Computed values

monoclinic HfO2 (P21/c), Lu on Hf's site next to Ti on Hf's site, charge +2, spin 3/2, about C1 symmetry, nucleus: O with 1 Ti at 1.83 Å, 1 Lu at 2.27 Å and 1 Hf at 2.32 Å, 2.55 Å from the atom with the most spin; r2SCAN on HSE06 geometries (remark: in a test radical the isotropic part was over 25% off the all-electron value); Fermi contact hyperfine coupling a_iso of ¹⁷O: -14.5 MHz; ¹⁷O anisotropic hfi parameter (A∥ − a)/2: 6.60 MHz